HSE12s+SOC gives HfTaB4 [P6/mmm] a calculated VBM–CBM gap of 0.00 eV. GGA-PBEsol predicts that a (112̄0) slab of trigonal SrYZn₂Ga₂ [#164] (thickness t = 4.4 Å) has a calculated VBM–CBM gap of 0.00 eV. r2SCAN-L predicts that a (110) slab of tetragonal TiTaIr₂ [#123] (thickness t = 10.2 Å) has a calculated VBM–CBM gap of 0.00 eV. HSE gives Al3GaSe6 [Cm] a calculated VBM–CBM gap of 2.97 eV. MS1 predicts that a (110) slab of cubic MgNbOsGa [#216] (thickness t = 11.0 Å) has a calculated VBM–CBM gap of 0.00 eV. DFT-LDA gives a (110) slab of cubic Bi₂Pd [#225] (thickness t = 7.2 Å) a calculated VBM–CBM gap of 0.00 eV. When bulk Bi2Pd (α, C2/m) is measured, the band gap is 0 eV (a metal, no gap). HSE gives orthorhombic Mg₂InAsN₄ [#31] a calculated VBM–CBM gap of 3.00 eV. HSE predicts that a (110)-cut slab of V₂MoPd (ca. 11 Å thick, outermost palladium exchanged for platinum) has a calculated VBM–CBM gap of 0.00 eV.